Simulation summary

Formula  Space group  Case  Functional  Remark  Result
amorphous Mo2C with one Mo atom replaced by Ag  -  averaged over sites  r²SCAN  a learned potential made the glass  net Bader charge of Ag -0.31 e; Bader region volume of the Ag atom 15.8 Å³; magnetic moment of the silver atom, m(Ag) 0 μB; first-neighbour distance of the Ag atom 2.35 angstrom
hexagonal Ti3SiC2  P6_3/mmc  Ag on the Ti site, most favorable crystallographically distinct site  r²SCAN  -  Ag Bader charge 0.06 e; Ag site moment, m(Ag) 0 μB; relaxation volume 4.0 Å³; d_min(Ag-C) 2.40 angstrom; d_min(Ag-Si) 2.63 angstrom; d_min(Ag-Ti) 3.08 angstrom